With r2SCAN, we obtain for tetragonal ScTaN2 (P4/mmm) an elongation of the equilibrium crystal habit of 1.13, a Wulff shape flatness of 1, a percentage of total facet area from the dominant form in the equilibrium morphology of 69 %, a weighted surface energy of the Wulff shape of 1.47 J/m2, a formation energy ΔEf for a 5 nm crystallite of -1.526 eV atom⁻¹ and an A({001})/A_total from the Wulff construction of 30.8 %. With r2SCAN, we obtain for the (10-1) face of monoclinic YTa3N6 (P2_1/m) (remark: may be polar) a surface energy σ of 1.33 J/m2. With G₀W₀@r2SCAN, we obtain for orthorhombic Nd3NS3 (Pnma) (remark: 4f levels left out) a minimum direct band gap Eg (G0W0 on r2SCAN) of 2.29 eV and an Eg,dir − Eg (G0W0 on r2SCAN) of 0.00 eV. Calculations on S in an interstitial position (S_i) in monoclinic HfZr5C6 (C2/m) with r2SCAN (remark: with one C atom pushed out of its site) yield an excess volume of the cell with one added S atom over the pristine cell of 21.0 Å3.